DFT (r2SCAN) run on Ti6P2O (space group C2/m) finished: plasma frequency = 2.75 eV, rms Fermi velocity = 2.67 ×10⁵ m/s, resistivity times mean free path = 18.8 ×10⁻¹⁶ Ω m², lowest plasma frequency = 1.95 eV, highest plasma frequency = 3.30 eV, resistivity times mean free path along best axis = 13.5 ×10⁻¹⁶ Ω m²
DFT (r2SCAN) run on ZrGa6Al (space group Cmmm, #65) finished: unscreened plasma energy of free electrons = 6.11 eV, least unscreened plasma energy over polarisations = 5.17 eV, lowest plasmon = 14.65 eV, plasmonic quality −ε1/ε2 at 633 nm = 0.40, sunlight absorbed by an opaque piece = 27 %, daylight through a 10 nm film = 10 %
r²SCAN+rVV10 run on C22H20Ag2F6N4O6S2 (space group P-1) finished: field gradient Vzz (Ag) = -15.6 ×10²¹ V/m², field gradient's asymmetry (Ag) = 0.50, field gradient Vzz (S) = 2.74 ×10²¹ V/m², field gradient's asymmetry (S) = 0.76, quadrupole coupling size (S) = 4.60 MHz, highest NQR line (S) = 2.51 MHz
DFT (r2SCAN) run on CaLa2YIr (space group P4/mmm, #123) finished: mean Bader basin volume (Ca) = 28.3 Å³, mean Bader basin volume (La) = 36.3 Å³, mean Bader basin volume (Y) = 36.8 Å³, mean Bader basin volume (Ir) = 43.4 Å³
hybrid DFT (HSE06) run on US4Cl (space group P-1, #2) finished: theoretical band gap = 1.7 eV
DFT (r2SCAN) run on NiSnGe (space group F-43m, #216) finished: elastic constant (C11) = 161 GPa, elastic constant (C12) = 78.9 GPa, elastic constant (C44) = 28.9 GPa
r²SCAN+rVV10 run on barium thioaluminate (BaAl2S4) (space group I422, #97) finished: bulk modulus = 39 GPa
DFT (r2SCAN) run on Yb3Re2O10 (space group C2/m, #12) finished: electrons per atom (filled shells, Yb 5d) = 0.9, band centre from the Fermi level (filled shells, Yb 5d) = -5.11 eV, electrons per atom (filled shells, Yb 4f) = 13.3, band centre from the Fermi level (filled shells, Yb 4f) = -1.46 eV, electrons per atom (filled shells, Re 5d) = 4.1, band centre from the Fermi level (filled shells, Re 5d) = -6.45 eV
DFT (r2SCAN) run on MgIn5Ga2 (space group I4/mmm, #139) finished: reflectance (450 nm) = 90 %, reflectance (550 nm) = 89 %, reflectance (633 nm) = 88 %, reflectance (650 nm) = 87 %
r²SCAN+rVV10 run on TlPaCl6 (space group R-3, #148) finished: energy above hull = 0.0 meV/atom, cohesive energy = 4.09 eV/atom, density = 4.25 g/cm³, formation energy with spin-orbit coupling = -1.945 eV/atom
r²SCAN+rVV10 run on C18H11O7PRe2 (space group P-1) finished: nearest neighbours (H–C) = 1.08 Å, nearest neighbours (C–O) = 1.15 Å, nearest neighbours (C–C) = 1.39 Å, nearest neighbours (C–P) = 1.79 Å, nearest neighbours (Re–C) = 1.91 Å
r²SCAN+rVV10 run on C10H10FeN4O10 (space group P-1, #2) finished: distance to the next valence band of its spin = 2.96 eV, distance to the valence top of the other spin = 1.40 eV
hybrid DFT (HSE06) run on RbNpCl5 (space group C2/c) finished: theoretical band gap = 3.3 eV
r²SCAN+rVV10 run on Cu6I5Cl (space group P3m1, #156) finished: mean Bader basin volume (Cu) = 14.2 Å³, mean Bader basin volume (I) = 37.3 Å³, mean Bader basin volume (Cl) = 27.7 Å³
r²SCAN+rVV10 shifted to the HSE06 gap run on C12H10Cl2CsN2O4 (space group P-1, #2) finished: refractive index at 589 nm (at 16° from a) = 1.31, refractive index at 589 nm (at 24° from b) = 2.07, refractive index at 589 nm (at 38° from c) = 2.34
DFT (r2SCAN) run on LiRh (space group P-6m2, #187) finished: absorption of a small sphere in water (400 to 700 nm) = 9.7 μm²/μm³, absorption of a small sphere in water (700 to 1350 nm) = 1.9 μm²/μm³